{"compound": "trigonal Hf2CN4", "space_group": "P-3m1", "method": "PET-MAD-S 1.6 (machine-learned potential)", "VRH shear modulus G [GPa]": 39.57, "modulus of elasticity (Hill average) [GPa]": 110.5, "single-crystal elastic constant C11 [GPa]": 233.7, "single-crystal elastic constant C12 [GPa]": 162.6, "single-crystal elastic constant C13 [GPa]": 110.4, "single-crystal elastic constant C33 [GPa]": 362.3}
{"compound": "tetragonal MnCo5Pd2", "space_group": "I4/mmm", "method": "PBEsol+SOC", "net magnetization [Bohr magnetons per atom]": 1.59}
{"compound": "tetragonal AgHg2GaS4", "space_group": "I-42m", "method": "LDA", "bulk elastic modulus [GPa]": 71}
{"compound": "cubic Hf2IrCu", "space_group": "Fm-3m", "method": "r2SCAN", "cell volume per atom [A^3/atom]": 17.1}
{"compound": "orthorhombic Sn2Si5C", "space_group": "Cmm2", "method": "PET-OMat-S (machine-learned potential)", "cell volume per atom [A^3/atom]": 20.7}
{"compound": "orthorhombic Ti2AgAl3", "space_group": "Cmmm", "system": "biaxially strained by +1.5% in the (010) plane", "method": "HSE12", "average DOS within approximately ±0.2 eV of the Fermi level [states/eV per atom]": 0.238, "strain energy [meV per atom]": 4.726, "average of the two in-plane principal stresses (tension taken as positive) [GPa]": 3.057}
{"compound": "zinc-blende aluminium phosphide", "method": "r2SCANh", "calculated bandgap [eV]": 2.41, "observed": "band gap = 2.4 eV (cubic, 298 K)"}
{"compound": "trigonal TaVCN", "space_group": "P-3m1", "method": "PET-MAD-S 1.6 (machine-learned potential)", "bulk elastic modulus [GPa]": 259}
{"compound": "Al6N3PAs2", "space_group": "P31m", "method": "PET-OMAD-S (machine-learned potential)", "lowest zone-center optical phonon frequency (negative if imaginary) [cm-1]": 116.9}
{"compound": "orthorhombic Ba2BiInS5", "space_group": "Cmc2_1", "method": "HSE06", "calculated bandgap [eV]": 2.32, "observed": "optical gap = 1.55 eV (powder, 298 K, diffuse reflectance)"}
{"compound": "tetragonal Ag2ZnGeTe4", "space_group": "I-4", "method": "r2SCAN", "conduction-band effective mass [m₀]": 0.06}
{"compound": "B2Cl3I3", "space_group": "P-6", "method": "HSE06+D3", "calculated lowest direct band-gap energy E_dir [eV]": 4.076}
{"compound": "orthorhombic BaSrZn2O4", "space_group": "Pmn2_1", "method": "r2SCAN+D4", "remark": "doubtful: it includes the strain energy of another functional's geometry", "formation energy [eV/atom]": -2.32}
{"compound": "HfW2TiSi4", "space_group": "Pm", "method": "PBEsol", "cell volume per atom [A^3/atom]": 14.9}
{"compound": "Ca2BiSb2", "space_group": "Immm", "method": "LDA", "lowest zone-center optical phonon frequency (negative if imaginary) [cm-1]": 48.06}
{"compound": "tetragonal MgBeGe2P4", "space_group": "I-4", "system": "biaxially strained by -1.2% in the (001) plane", "method": "r2SCAN", "strain energy [meV per atom]": 2.294, "average of the two in-plane principal stresses (tension taken as positive) [GPa]": -1.580}